Calculated properties

one-shot HSE06 on r2SCAN+rVV10 orbitals and geometries gives an unsupported 6-cation-layer Hf0.5Zr0.5O2 (111) slab cleaved from the monoclinic P21/c phase (Hf and Zr in alternate planes, bare, doped with 1 Si for Hf per 49 Å² cell, dopants in the second cation layer) (remark: not checked against measurements; the k-mesh can miss a band edge) a vacuum level on the side nearer the dopants minus the valence band edge energy of 7.62 eV, an energy from the valence band maximum to the vacuum level at the far face of 7.65 eV, a depth of the conduction band minimum below the vacuum level of the face near the dopants of 2.33 eV, an electron affinity of the far surface of 2.35 eV and a calculated energy band gap (counting any surface states) of 5.30 eV.
one-shot HSE06 on r2SCAN+rVV10 orbitals and geometries predicts that free-standing wz-GaN(10-10) (bulk space group P6_3mc, thickness of 6 cation layers) (1 Al_Ga in a bare 2×1 cell of 33 Å², dopants in the innermost layers) (remark: not checked against measurements; the k-mesh can miss a band edge) has an ionisation potential averaged over the two faces of 6.51 eV, an Eea averaged over the two sides of 3.60 eV and a calculated energy band gap (counting any surface states) of 2.92 eV.
r2SCAN+rVV10 gives a free-standing (11-20) film of 6 cation layers cut from α (corundum, R-3c) Al2O3 (indexed on a 4.8 × 4.8 × 13.0 Å cell, with 1 × (O replaced by 2 Cl) on each face per 36 Å² cell) (remark: the same calculation in HSE06 missed its lab check; the k-mesh can miss a band edge) an ionisation energy I from bulk Ev (mean of top and bottom faces) of 8.34 eV.
r2SCAN+rVV10 gives an unsupported (111) nanosheet comprising 6 cationic layers of orthorhombic Pca21-ZrO2 (polarization along c, 1×2 surface cell, positive and negative polar surfaces bearing 2 OH⁻ and 2 H⁺ respectively, La-doped (2 on Zr sites, with 1 O vacancy, per 92 Å² cell), dopants in the surface cation layer on the positive side) (remark: not checked against measurements; sensitive to the arrangement of H; the k-mesh can miss a band edge) an ionization energy at the positive polar face of 6.40 eV, an IP (P⁻ surface) of 6.30 eV, an electron affinity of the positive polar surface of 2.11 eV, an electron affinity (EA) on the face with negative polarisation charge of 2.01 eV and a calculated energy band gap (counting any surface states) of 4.29 eV.